- gaseous Ni(MeCp), name: (methylcyclopentadienyl)nickel: B2GP-PLYP-D3(BJ)//ωB97X-D3(BJ) (remark: not checked against measurements) vertical electron affinity 0.65 eV
- Rh/TiN/Rh sandwich with fcc (111) metal and a 7-plane, N-terminated B1 TiN(111) interlayer, layers named in order from the bottom, domain matching 9:7:9 in surface cells, strain within 1.2%, close-packed rows offset in azimuth by 19° then 19° relative to the preceding layer, one lead twinned relative to the other: LAK + Landauer transport (remark: the same calculation in r2SCAN missed its lab check on sharp joins of pure metals; an idealized interface) area-specific resistance 2.30 fΩ m², average reflection probability R 83.7 %, Landauer conductance per unit area 0.3642 ×10¹⁵ S/m²
- interstitial hydrogen in amorphous InGaZnO4, total charge -1, hydroxyl with metal–O distances 1.96 Å (Ga), 2.07 Å (Zn), 2.55 Å (In), H lying 1.61 Å from the nearest other O: DFT-r2SCAN (remark: a learned potential made the glass; this method's wavenumbers just missed their lab check) harmonic O–H stretch wavenumber 2984 cm^-1, bond length d(O-H) 1.000 Å, q_Bader(H) 0.62 e
- amorphous Ga-Zn mixed oxide with a molar Ga-to-Zn ratio of 2:1, H atom (neighbours Zn at 1.74 Å (which has 4 O), Zn at 1.79 Å (3 O), Zn at 2.07 Å (4 O); nearest O at 2.46 and 2.54 Å) at interstitial H (charge 0; as H on metal; nearest metals Zn at 1.7 Å, Zn at 1.8 Å, Zn at 2.1 Å, Ga at 3.3 Å and Ga at 3.5 Å): DFT-r2SCAN (remark: a learned potential made the glass; this form is never the stable one in HSE06) spin-up minus spin-down s-electron count in the atomic PAW sphere 0.112 electrons